DFT-HSE06 run on trigonal NaInSnF6 (P312), +0.5% (0001) biaxial strain finished: calculated smallest direct gap = 4.643 eV, energy relative to the unstrained cell = 0.128 meV/atom, mean in-plane stress, positive in tension = 0.218 GPa
PET-OMAD-S+D3(BJ) (machine-learned potential) run on orthorhombic Al4P2AsSb (Pmm2), at 1.5 GPa finished: volume = 21.9 Å³/atom